Simulation summary

PBE gives ZnIr2Ta [Fm-3m, No. 225] a magnetic moment per atom of 0.00 μ_B/atom.
isotropic Eliashberg theory in PBEsol predicts that BiPtS [P213] has a Tc (isotropic Migdal–Eliashberg) of 1.7 K.
r2SCAN+U gives TaCoSr2O6 [Fm-3m, No. 225] a magnetic moment per atom of 0.00 μ_B/atom.
HSE06 predicts that CdTaSbO6 [P312] has a magnetic moment per atom of 0.00 μ_B/atom.